Computed values

With HSE06 hybrid DFT, we obtain for H_i in a-In-Si-O (In:Si = 5:1) (sample average) (remark: a learned potential made the glass; not checked against measurements; the RPA puts such levels lower in energy) a (+1/-1) transition level below the conduction band minimum (most stable site for each charge state, hydride only for charge -1) of -1.01 eV.